Simulation summary

According to HSE06 hybrid DFT, MgN2Ti in P6_3/mmc has a calculated Eg^dir of 2.04 eV.
According to r2SCAN+rVV10, the Ag7Ba8F8KTe8 (102) surface in I-4m2 has a surface energy per unit area of 0.5 J m-2.